DFT results

Formula  Symmetry  Method  Remark  Excess enthalpy over a mechanical mixture of P6̄2m Y₃RhAl₃Ge₂ and P6̄2m Y₃RhIn₃Ge₂ [meV atom⁻¹]
Y3RhAlIn2Ge2  Ama2  GAM  doubtful: it includes the strain energy of another functional's geometry  12.68